Bi3InSe6 (space group R3m) by r2SCAN+D3(BJ) -> average volume per atom 28.1 Å^3/atom
RbNaZnF6 (space group P312) by r²SCAN -> average volume per atom 17.5 Å^3/atom
AuSi (space group Immm) by HSE -> average volume per atom 18.3 Å^3/atom
ordered SrSe0.8Te0.2 (space group Immm) by HSE -> average volume per atom 32.2 Å^3/atom
Sc2GeS (space group P63/mmc) by r²SCAN -> average volume per atom 19.8 Å^3/atom
Ba6Na2CdIn3 (space group Immm) by GGA-PBEsol -> average volume per atom 38.1 Å^3/atom
ordered Ge0.5SiSn0.5C (space group P3m1) by LDA -> average volume per atom 14.9 Å^3/atom
chalcopyrite CuBSe2 (space group I-42d) by r²SCAN -> average volume per atom 16.9 Å^3/atom
BaCaAsBr (space group R-3m) by PET-OMat-S (machine-learned potential) -> average volume per atom 36.6 Å^3/atom
Sr4Ag2N (space group I4/mmm) by r2SCAN+SOC -> average volume per atom 30.7 Å^3/atom
CsRbLi3I5 (space group Cm) by r²SCAN -> average volume per atom 38.2 Å^3/atom
LaGe5 (space group Immm) by r2SCAN+rVV10 -> average volume per atom 20.9 Å^3/atom